Calculated properties

We ran r2SCAN meta-GGA on RuRh3 (Pm-3m) and found that its formation energy from the elements is 0.04 eV/atom. We ran HSE06 hybrid DFT on delafossite YCuO2 (R-3m) and found that its calculated lowest direct bandgap is 4.02 eV and its calculated band gap with SOC is 3.90 eV. Experimentally, YCuO2 (phase not stated) has an optical gap of 3.5 eV. We ran HSE06 hybrid DFT on CsSbSe2 (C2/c) and found that its calculated lowest direct bandgap is 2.33 eV and its calculated band gap with SOC is 2.24 eV. We ran r²SCAN+rVV10 on Cs3GdF6 (Ia-3) (remark: the magnetic order is undecided) and found that its maximum local magnetic moment is 6.84 μB, its net magnetization is 0.32 T and its energy of the lowest non-ferromagnetic order relative to the ferromagnetic state is 0.0 meV per magnetic atom.